Computed values

Compound & Symmetry & System & Theory & Remark & Result & experiment \\
\hline
Ge$_2$N$_4$Sn & No. 74 & +1.5% (010) biaxial strain & HLE17 & - & calculated lowest direct band-gap energy E$_{dir}$ 0.687 eV & - \\
barium palladium oxide BaPdO$_3$ & No. 148 & with the lattice vectors of CaPdO$_3$ & HSE06 hybrid DFT & - & calculated lowest direct band-gap energy E$_{dir}$ 2.534 eV & - \\
SiTe$_2$ & No. 72 & +0.75% (001) biaxial strain & HSE06+D3(BJ) & - & calculated lowest direct band-gap energy E$_{dir}$ 0.684 eV; strain energy per atom 0.403 meV/atom; mean in-plane stress σ$_∥$ (positive = tensile) 0.248 GPa & - \\
ClK$_2$O$_6$Y & No. 225 & - & GGA-PBEsol & doubtful: two programs disagree under PBEsol & calculated lowest direct band-gap energy E$_{dir}$ 0.771 eV & - \\
Ga$_6$In$_2$SSe$_7$ & No. 156 & - & rVV10 & - & calculated lowest direct band-gap energy E$_{dir}$ 0.188 eV & - \\
sodium indium sulfide NaInS$_2$ & No. 122 & - & TM & doubtful: it relaxed to a cell whose proportions differ from the given one's by over 8% & calculated lowest direct band-gap energy E$_{dir}$ 2.082 eV & - \\
anticotunnite Li$_2$S & - & (100) in-plane biaxial strain of -1.5%, no out-of-plane cell relaxation & PBEsol+D3(BJ) & - & calculated lowest direct band-gap energy E$_{dir}$ 4.022 eV & - \\
Ge$_2$SbScSe$_5$ & No. 160 & - & HSE12+SOC & doubtful: the gap is so narrow that the bands may be crossed or inverted & calculated lowest direct band-gap energy E$_{dir}$ 0.129 eV & - \\
yttrium aluminum fluoride YAlF$_6$ & No. 225 & - & GGA-PBEsol & - & calculated lowest direct band-gap energy E$_{dir}$ 7.437 eV & - \\
3R-WS2 & R3m & - & HSE06+D3(BJ) & - & calculated lowest direct band-gap energy E$_{dir}$ 2.373 eV & smallest direct gap = 2.06 eV (3R, 77 K, A exciton transition energy, exciton binding not added) \\
cadmium mercury zinc sulfide Cd$_2$HgZnS$_4$ & No. 8 & - & HSE06 hybrid DFT & - & calculated lowest direct band-gap energy E$_{dir}$ 1.727 eV & - \\
F$_6$IK & No. 148 & - & RS-DDH & - & calculated lowest direct band-gap energy E$_{dir}$ 7.162 eV & - \\